{"compound": "Ca2CuO3", "space_group": "Immm", "system": "(100) surface, 4.8 Å film", "method": "DFT (PBEsol)", "surface energy [J/m²]": 1.7}
{"compound": "V2GaC", "space_group": "P63/mmc", "system": "Ge substituting for Ga, 1 in 8", "method": "GAM", "density of states within about 0.4 eV of the Fermi level [states/eV per atom]": 0.567}